DFT-r2SCAN predicts that Pd8Ga2S (C2/m, No. 12) has a R(450 nm) of 49 %, a R(550 nm) of 52 %, a R(633 nm) of 53 % and a R(650 nm) of 53 %. DFT-r2SCAN predicts that Zr2TiInO (P4/mmm) has a R(450 nm) of 53 %, a R(550 nm) of 58 %, a R(633 nm) of 56 % and a R(650 nm) of 57 %. DFT-r2SCAN predicts that LaCoRuP2 (I-4m2, No. 119) has a R(450 nm) of 46 %, a R(550 nm) of 49 %, a R(633 nm) of 50 % and a R(650 nm) of 51 %. DFT-r2SCAN gives Ca2Mg6Zn3 (P-62m) a R(450 nm) of 67 %, a R(550 nm) of 75 %, a R(633 nm) of 85 % and a R(650 nm) of 86 %. DFT-r2SCAN predicts that Ti4Ir5In (P4/mmm) has a R(450 nm) of 52 %, a R(550 nm) of 48 %, a R(633 nm) of 44 % and a R(650 nm) of 44 %. DFT-r2SCAN gives YAgSi2 (Cmcm, No. 63) a R(450 nm) of 50 %, a R(550 nm) of 51 %, a R(633 nm) of 52 % and a R(650 nm) of 52 %. DFT-r2SCAN gives SrPt2InSb (P2_1/m, No. 11) a R(450 nm) of 41 %, a R(550 nm) of 58 %, a R(633 nm) of 62 % and a R(650 nm) of 62 %. DFT-r2SCAN gives Cu3MgTe4 (P-43m, No. 215) a R(450 nm) of 9 %, a R(550 nm) of 16 %, a R(633 nm) of 60 % and a R(650 nm) of 66 %. DFT-r2SCAN predicts that Ta4Rh5Ir (P-1, No. 2) has a R(450 nm) of 56 %, a R(550 nm) of 56 %, a R(633 nm) of 58 % and a R(650 nm) of 58 %. DFT-r2SCAN gives Ni3Zn (Cmmm) a R(450 nm) of 59 %, a R(550 nm) of 64 %, a R(633 nm) of 66 % and a R(650 nm) of 66 %. DFT-r2SCAN predicts that Hf3Ga3Al2 (Cmcm, No. 63) has a R(450 nm) of 50 %, a R(550 nm) of 53 %, a R(633 nm) of 52 % and a R(650 nm) of 52 %. DFT-r2SCAN gives Sc6C2PSe3 (C2/m, No. 12) a R(450 nm) of 35 %, a R(550 nm) of 39 %, a R(633 nm) of 38 % and a R(650 nm) of 38 %. DFT-r2SCAN gives Hf3Re2Tl (P4/mmm, No. 123) a R(450 nm) of 55 %, a R(550 nm) of 53 %, a R(633 nm) of 50 % and a R(650 nm) of 50 %. DFT-r2SCAN gives La2Cu7Al3 (P2/m, No. 10) a R(450 nm) of 51 %, a R(550 nm) of 49 %, a R(633 nm) of 56 % and a R(650 nm) of 59 %. DFT-r2SCAN predicts that Nb2Ga3Al4 (C2/m) has a R(450 nm) of 56 %, a R(550 nm) of 55 %, a R(633 nm) of 53 % and a R(650 nm) of 53 %. DFT-r2SCAN predicts that Rh2AuGe4 (R-3m, No. 166) has a R(450 nm) of 54 %, a R(550 nm) of 51 %, a R(633 nm) of 52 % and a R(650 nm) of 53 %. DFT-r2SCAN gives Y5Ru4Ga (P4/mmm, No. 123) a R(450 nm) of 40 %, a R(550 nm) of 43 %, a R(633 nm) of 49 % and a R(650 nm) of 51 %. DFT-r2SCAN gives MgNiGe (I4/mmm, No. 139) a R(450 nm) of 44 %, a R(550 nm) of 52 %, a R(633 nm) of 50 % and a R(650 nm) of 51 %. DFT-r2SCAN gives AuSb2As (Pmm2, No. 25) a R(450 nm) of 79 %, a R(550 nm) of 80 %, a R(633 nm) of 75 % and a R(650 nm) of 75 %. r²SCAN+rVV10 predicts that SrPdBi (P-6m2, No. 187) has a R(450 nm) of 53 %, a R(550 nm) of 39 %, a R(633 nm) of 26 % and a R(650 nm) of 23 %. DFT-r2SCAN predicts that La3CuAl (C2/m, No. 12) has a R(450 nm) of 60 %, a R(550 nm) of 62 %, a R(633 nm) of 61 % and a R(650 nm) of 62 %. DFT-r2SCAN predicts that FeCo2 (Cmcm, No. 63) has a R(450 nm) of 52 %, a R(550 nm) of 51 %, a R(633 nm) of 53 % and a R(650 nm) of 53 %. DFT-r2SCAN gives BaAg4Au8 (I4/mmm) a R(450 nm) of 51 %, a R(550 nm) of 67 %, a R(633 nm) of 73 % and a R(650 nm) of 73 %. DFT-r2SCAN gives LaPt3Sn (I4mm, No. 107) a R(450 nm) of 48 %, a R(550 nm) of 53 %, a R(633 nm) of 55 % and a R(650 nm) of 54 %.